formula	theory	r_S–H (broken bond, product geometry) [Å]	S–H Mayer bond order in the product (broken bond)	distance between the newly bonded Ru and S atoms in the product [Å]	Ru–S Mayer bond order in the product (new bond)	distance between the newly bonded Ru and H atoms in the product [Å]	Ru–H Mayer bond order in the product (new bond)
gas-phase oxidative addition of H2S to Ru(CO)3 to form RuH(SH)(CO)3	ωB97X-D3(BJ)	3.28	0.00	2.31	1.01	1.55	0.91